Calculated properties

bare Si(100), with buckled dimers (p(2×2)) versus amorphous Si2N2O with 1.7 NH2, 3.4 OH and 3.4 NH per nm², initial uptake of AsH3 with no inhibitor, precursor at 10 Pa; transition-state theory on rev-vdW-DF2//r2SCAN+rVV10 (no better than guessing on published processes) (remark: this method missed its lab check on sticking probabilities; first steps on ideal surfaces, not a film's selectivity; one patch of a glass that a learned potential made; the limits are for a further step that takes 1 s or no time; the slab has a lower form; this approach missed its lab check on selectivity); lower limit of log10 of the uptake rate on bare Si over that on Si2N2O (400 °C) 13.4; lower limit of log10 of the uptake rate on bare Si over that on Si2N2O (500 °C) 10.0; lower limit of log10 of the uptake rate on bare Si over that on Si2N2O (600 °C) 7.5; upper limit of log10 of the uptake rate on bare Si over that on Si2N2O (400 °C) 16.4; upper limit of log10 of the uptake rate on bare Si over that on Si2N2O (500 °C) 15.5; upper limit of log10 of the uptake rate on bare Si over that on Si2N2O (600 °C) 13.9